First-principles data

| Formula | Symmetry | Case | Functional | Volume [Å³ per atom] |
|---|---|---|---|---|
| Ge$_{4}$Te$_{5}$ | No. 160 | non-spin-polarized | r2SCAN+rVV10 | 27 |